## clean TiN(100) surface, reaction Mn(iPr-amd)2 → Mn(iPr-amd)* + iPr-amd* (Mn(iPr-amd)2 = bis(N,N'-diisopropylacetamidinato)manganese), 1.78 nm² supercell
r2SCAN+rVV10 results
remark: this method missed its lab check on barriers; from a constrained structure, not a true saddle
reaction barrier from the adsorbed state: 1.09 eV
transition-state energy relative to the separated reactants: -1.48 eV